DFT results

- tetragonal Ni3FePt4 (space group P4/mmm): GGA-PBEsol density of states N(E) averaged over approximately EF ± 0.2 eV 1.326 states/eV per atom, spin polarisation in the vicinity of the Fermi level -40.12 %, polycrystalline shear modulus in the Voigt-Reuss-Hill approximation 106.0 GPa, aggregate Young's modulus Y (VRH) 277.8 GPa, c11 424.4 GPa, c12 136.2 GPa
- orthorhombic W4IrPt3 (space group Fmm2), ε_[010] = -0.8%, uniaxial: GGA-PBEsol density of states N(E) averaged over approximately EF ± 0.2 eV 0.548 states/eV per atom, E(ε) − E(0) 1.738 meV/atom, uniaxial tensile stress (negative in compression) -4.724 GPa
- trigonal PtCu5Al4 (space group P3m1): r2SCAN+D3(BJ)-ATM+SOC (remark: doubtful) density of states N(E) averaged over approximately EF ± 0.2 eV 0.290 states/eV per atom
- monoclinic MnFeCo3PtNi2 (space group P2/m): r²SCAN density of states N(E) averaged over approximately EF ± 0.2 eV 0.650 states/eV per atom, spin polarisation in the vicinity of the Fermi level -55.43 %, maximum local spin moment 3.412 μB
- TiTaNbN3 (space group P3m1), at 3 GPa: GGA-PBEsol density of states N(E) averaged over approximately EF ± 0.2 eV 0.427 states/eV per atom
- orthorhombic LaEuAg2Cu2Ge4 (space group C222), cell parameters taken from SrEuAg2Cu2Ge4: r²SCAN density of states N(E) averaged over approximately EF ± 0.2 eV 0.593 states/eV per atom, spin polarisation in the vicinity of the Fermi level 53.46 %, maximum local spin moment 6.829 μB
- hexagonal Nb2Cu (space group P6_3/mmc): WC density of states N(E) averaged over approximately EF ± 0.2 eV 0.919 states/eV per atom
- hexagonal TiCoSi (space group P-62m), (10-10) biaxial strain, ε∥ = -4.5%, ε⊥ = 0: GGA-PBEsol density of states N(E) averaged over approximately EF ± 0.2 eV 0.728 states/eV per atom, E(ε) − E(0) 90.05 meV/atom, mean in-plane stress σ∥ (positive = tensile) -26.93 GPa
- tetragonal EuPtGe3 (space group I4mm): GGA-PBEsol (remark: doubtful: the average over energy may be far from the value at the Fermi level itself, and can even change the other way) density of states N(E) averaged over approximately EF ± 0.2 eV 0.788 states/eV per atom, spin polarisation in the vicinity of the Fermi level 59.08 %
- trigonal PbGeSi (space group P-3m1): GGA-PBEsol density of states N(E) averaged over approximately EF ± 0.2 eV 0.454 states/eV per atom
- monoclinic Ti5Mg2 (space group C2/m): optB88-vdW density of states N(E) averaged over approximately EF ± 0.2 eV 1.368 states/eV per atom
- rhombohedral AlTi2NbN4 (space group R3m): r²SCAN density of states N(E) averaged over approximately EF ± 0.2 eV 0.282 states/eV per atom